With DFT-r2SCAN, we obtain for vanadium oxydibromide (space group Imm2, orthorhombic) (bands: r2scan) a width W of the frontier d bands of 0.69 eV, a strongest hopping in the frontier d bands of 0.146 eV, a dimensions in which the strong hoppings join the ions of 1 and a spread of the frontier d orbitals' levels of 0.00 eV. With DFT-r2SCAN, we obtain for cesium hexafluorocobaltate(IV) (space group Fm-3m, cubic) (bands: r2scan) a width W of the frontier d bands of 3.07 eV, a strongest hopping in the frontier d bands of 0.019 eV and a spread of the frontier d orbitals' levels of 2.90 eV. Calculations on Cs2AgMoCl6 (space group Fm-3m, cubic) (bands: r2scan) with DFT-r2SCAN yield a width W of the frontier d bands of 0.27 eV, a strongest hopping in the frontier d bands of 0.031 eV and a spread of the frontier d orbitals' levels of 0.00 eV. With DFT-PBEsol, we obtain for Na2CuF4 (space group P21/c) a width W of the frontier d bands of 0.22 eV, a strongest hopping in the frontier d bands of 0.019 eV and a spread of the frontier d orbitals' levels of 0.00 eV. Calculations on RbKAgF6 (space group Cm, monoclinic) with DFT-PBEsol yield a width W of the frontier d bands of 0.69 eV, a strongest hopping in the frontier d bands of 0.058 eV and a spread of the frontier d orbitals' levels of 0.36 eV. Calculations on Ti2SeBr4 (space group C2/m) (bands: r2scan) with DFT-r2SCAN yield a width W of the frontier d bands of 3.90 eV, a strongest hopping in the frontier d bands of 0.499 eV, a dimensions in which the strong hoppings join the ions of 1 and a spread of the frontier d orbitals' levels of 1.46 eV. With DFT-r2SCAN, we obtain for cubic perovskite SrNbO3 (space group Pm-3m) (bands: r2scan) a width W of the frontier d bands of 3.86 eV, a strongest hopping in the frontier d bands of 0.418 eV and a spread of the frontier d orbitals' levels of 0.00 eV. Calculations on LiRuO3 (space group R3c) (bands: r2scan) with DFT-r2SCAN yield a width W of the frontier d bands of 2.64 eV, a strongest hopping in the frontier d bands of 0.361 eV and a spread of the frontier d orbitals' levels of 0.22 eV. With DFT-r2SCAN, we obtain for RbCrF6 (space group R-3, rhombohedral) (bands: r2scan) a width W of the frontier d bands of 0.21 eV, a strongest hopping in the frontier d bands of 0.030 eV and a spread of the frontier d orbitals' levels of 0.03 eV. With DFT-r2SCAN, we obtain for NaCrPO4 (space group C2/c, monoclinic) (bands: r2scan) a width W of the frontier d bands of 2.15 eV, a strongest hopping in the frontier d bands of 0.178 eV and a spread of the frontier d orbitals' levels of 1.21 eV. Calculations on CuBrCl (space group Cm, monoclinic) with DFT-PBEsol yield a width W of the frontier d bands of 0.90 eV, a strongest hopping in the frontier d bands of 0.136 eV and a spread of the frontier d orbitals' levels of 0.00 eV. Calculations on Na2CoF6 (space group P42/mnm) (bands: r2scan) with DFT-r2SCAN yield a width W of the frontier d bands of 3.09 eV, a strongest hopping in the frontier d bands of 0.050 eV and a spread of the frontier d orbitals' levels of 2.95 eV.